Computed values

HSE06 hybrid DFT predicts that Hf<sub>3</sub>Si<sub>3</sub>N<sub>8</sub> [R-3m, rhombohedral] has a mass density of 8.127 g/cm³, a mean nearest-neighbour distance of 1.964 Å, a lattice constant a of 5.868 Å and a first-shell ⟨d⟩ at the Hf site of 2.082 Å. DFT (PBEsol) gives SnGeTe [P4/nmm, tetragonal] a mass density of 6.925 g/cm³, a mean nearest-neighbour distance of 2.928 Å, a lattice constant a of 3.825 Å, a unit-cell edge length c of 10.46 Å and an average of the 9 shortest interatomic distances from the Sn site of 3.167 Å. r2SCAN meta-GGA predicts that Y<sub>3</sub>PdHg<sub>2</sub> [P-3m1, trigonal] has a mass density of 8.920 g/cm³, a mean nearest-neighbour distance of 3.116 Å, a lattice constant a of 5.128 Å, a unit-cell edge length c of 6.330 Å and an average of the 14 shortest interatomic distances from the Hg site of 3.356 Å. r2SCAN meta-GGA predicts that SrMg<sub>2</sub>TeO<sub>6</sub> [R-3, rhombohedral] has a mass density of 4.708 g/cm³, a mean nearest-neighbour distance of 2.002 Å, a lattice constant a of 5.563 Å, a unit-cell edge length c of 14.20 Å and an average of the 6 shortest interatomic distances from the Mg site of 2.164 Å. r2SCAN meta-GGA predicts that Ag<sub>2</sub>LaSi<sub>2</sub> [P4/mmm, tetragonal] has a mass density of 6.872 g/cm³, a mean nearest-neighbour distance of 2.642 Å, a lattice constant a of 4.247 Å, a unit-cell edge length c of 5.503 Å and an average of the 8 shortest interatomic distances from the Ag site of 2.824 Å. r2SCAN meta-GGA predicts that W<sub>2</sub>P<sub>3</sub> [P-6m2, hexagonal] has a mass density of 9.772 g/cm³, a mean nearest-neighbour distance of 2.328 Å, a lattice constant a of 3.317 Å, a unit-cell edge length c of 8.216 Å and an average of the 6 shortest interatomic distances from the W site of 2.439 Å. DFT (PBEsol) predicts that Ac<sub>4</sub>N<sub>2</sub>Se<sub>3</sub> [C2/m, monoclinic] has a mass density of 7.907 g/cm³, a mean nearest-neighbour distance of 2.602 Å, a lattice constant a of 14.11 Å, a lattice constant b of 4.248 Å, a unit-cell edge length c of 9.939 Å and a conventional unit-cell parameter β of 124.2 °. r2SCAN meta-GGA gives SrBi<sub>2</sub>In<sub>2</sub>O<sub>7</sub> [R32, rhombohedral] a mass density of 6.053 g/cm³, a mean nearest-neighbour distance of 2.092 Å, a lattice constant a of 5.747 Å, a unit-cell edge length c of 24.38 Å and an average of the 4 shortest interatomic distances from the In site of 2.048 Å.